First-principles data

Within r2SCAN+rVV10, the ligand transfer F* + PCl3 → Cl* + PFCl2, which hands Cl to a top Ga atom (originally bonded to 3 F and 2 O) on fluorinated β-Ga₂O₃(010) with 11.6 F/nm² (1.37 nm² cell) (remark: the surface is metastable, as it has a lower form) is found to have a zero-point correction to the activation barrier (from the adsorbed state) of 0.00 eV, a zero-point correction to the transition-state energy (relative to the separated reactants) of 0.02 eV, a zero-point correction to the adsorption energy before reaction of 0.02 eV and a zero-point correction to the reaction energy (from the separated reactants to the separated products) of 0.01 eV.